* CsAgTe [P4/nmm]: r2SCAN net spin moment 0.00 μB/atom
* GdO [P3m1]: r2SCAN+rVV10 bulk modulus 98 GPa
* Ti10O19 (010) surface [P-1]: r2SCAN WF 4.01 eV
* AgNi2O4 [P2/m]: r2SCAN (remark: the magnetic order is undecided) max. atomic moment 0.87 μ_B, magnetic polarization J 0.14 T, absolute DOS spin polarization at EF 46 %, energy of the lowest non-ferromagnetic order relative to the ferromagnetic state 3 meV per magnetic atom
* Ba2ZnS3 [Pnma], (013) surface: r2SCAN Ead (intact H2, r2SCAN) -0.09 eV
* YTiNb2S6 (11-20) surface [P6_322]: r2SCAN WF 4.88 eV
* Sc7Ge4 [C2/m]: r2SCAN max. atomic moment 0.22 μ_B, magnetic polarization J 0.00 T, absolute DOS spin polarization at EF 0.00 %, energy of the lowest non-ferromagnetic order relative to the ferromagnetic state -10 meV per magnetic atom
* FeAuB [Cmcm]: r2SCAN ρ_calc 12.80 g/cc, energy relative to competing phases 138 meV/atom, E_coh 4.80 eV per atom, total density of states (TDOS) at EF 0.39 per eV per atom
* wolframite-type ScTaO4, Cu_i: r2SCAN, against HSE06's band edges EC − ED 0.73 eV, acceptor ionisation energy (EA − EV) 5.18 eV, ionisation energy of the defect's deepest level with respect to the closer band edge 2.73 eV
* Ca2IrPd7Al2 [Pmmm]: revTPSS formation energy -0.54 eV per atom
* Hf9TiSnO21 [P-1]: HSE06 calculated energy band gap 2.69 eV
* Na11La3H8O6 [Cmmm]: HSE06 formation energy -1.25 eV per atom
* Cs2Rh2Cu4P5 [I4/mmm]: r2SCAN volume 20.2 Å^3/atom
* K24AgBi7Cl48 [P-1]: HSEsol calculated energy band gap 1.18 eV
* PoO2 [Fm-3m]: r2SCAN+rVV10 net spin moment 0.00 μB/atom
* La3Cu3Sb4 [I-43d]: r2SCAN+rVV10 ρ_calc 7.61 g/cc, energy relative to competing phases -16 meV/atom, E_coh 4.57 eV per atom